We ran r2SCAN on rhombohedral gadolinium copper oxide GdCuO$_2$ in #166 and found that its density is 6.56 g/cm³, its energy above competing phases is 21 meV/atom and its cohesive energy is 5.90 eV/atom.
When the (110) surface of Pd3ThSe4 in Pm-3n (another cut) is calculated with r2SCAN+rVV10, the surface energy is 0.84 J/m2.